Calculated properties

[DFT-PBEsol] α-cristobalite SiO2(101) with 4.9 single silanols per nm², band of the Si-O stretch of OH bonded to Si (mixed with the bend of OH bonded to Si; motion of the slab's own bonds; the lower in wavenumber of 2 such; 2 modes per cell) at the reacting site after the step O-H* + HfCp2Me2 → O-Hf(C5H5)2Me* + CH4, 1.6 nm² cell (remark: such values missed their lab check in r2SCAN+rVV10; the product may have lower forms): harmonic wavenumber (intensity-weighted mean) = 885 cm-1